At the LC-ωPBE-D3(BJ)/SMD//B3LYP-D4 level, the aqueous cleavage of the Ge-N bond of GeF3-NHGe(OH)3 (a cluster model of the oxidised surface of a nitride of Ge) by H2O2 (keeping its O-O bond) (3 further explicit waters, etchant at 1 mol/L, associative path) (remark: this method missed its lab check) shows a Gibbs energy of the reactant complex relative to the separated reactants (25 °C) of 25.3 kJ/mol, a Gibbs energy of the first transition state relative to the separated reactants (Ge-O forms, 25 °C) of 36.7 kJ/mol, a Gibbs energy of the first intermediate relative to the separated reactants (adduct, 25 °C) of 3.6 kJ/mol, a Gibbs energy of the second intermediate relative to the separated reactants (adduct, 25 °C) of 0.1 kJ/mol, a Gibbs energy of the third transition state relative to the separated reactants (2 H transfers, 25 °C) of 8.2 kJ/mol and a Gibbs energy of the third intermediate relative to the separated reactants (adduct, 25 °C) of -20.8 kJ/mol.

According to RPBE//r2SCAN+rVV10, the reaction O-H* + ZrCl4 → O-ZrCl3* + HCl (first ligand exchange) on hydroxylated bixbyite In2O3(111), with 3.4 bridging OH per nm² (1.78 nm² cell) (remark: not checked against measurements) has a reaction energy (from the separated reactants to the separated products) of 0.95 eV and a reaction energy (from the separated reactants to the separated products, at the best site found) of -0.19 eV.

At the PBEsol ΔSCF on r2SCAN+rVV10 geometries level, a Ti atom (in Br2Ti; bonded to 2 Br, and to 2 O of the surface) of the adsorbed product of the step O-H* + O-TiBr3* → (O)2TiBr2* + HBr (earlier: TiBr4 binds at O-H and loses Br as HBr) on TiO2(001) (anatase, hydroxylated, terminal OH at 4.7 nm⁻²) (coverage 0.78 per nm²) (remark: not checked against measurements; the real surface's full reconstruction is left out; the product may have lower forms; less sure for a transition metal in a compound) shows a core-level Ti 2p3/2 binding-energy shift (relative to Ti bonded to 4 Br in gaseous TiBr4) of -1.27 eV.

According to DD-r2SCAN, a defect pair of Ga-site Ca and an O-site vacancy in monoclinic gallium oxide (in its lowest form at each charge) (remark: not checked against measurements) has a lowest principal value of the elastic dipole (positive if it expands the crystal) (charge -1, Fermi level at the valence band top) of 4.3 eV, a middle principal value of the elastic dipole (positive if it expands the crystal) (charge -1, Fermi level at the valence band top) of 9.1 eV and a highest principal value of the elastic dipole (positive if it expands the crystal) (charge -1, Fermi level at the valence band top) of 9.5 eV.